Simulation summary

r2SCAN+U shifted to the HSE06 gap predicts that monoclinic CaMg4O12V3 [Cc] has a refractive index at long wavelengths of 1.94, an electronic permittivity of 3.75, a refractive index at 589 nm of 1.98, a birefringence at long wavelengths of 0.045, a birefringence at 589 nm of 0.053 and an onset of direct absorption at 1 per μm of 2.73 eV.

r2SCAN with spin–orbit coupling gives Ra2CrNbO6 [Fm-3m] an orbital moments (spins along c, Cr) of -0.028 μB and an orbital moments (spins along a, Cr) of -0.028 μB.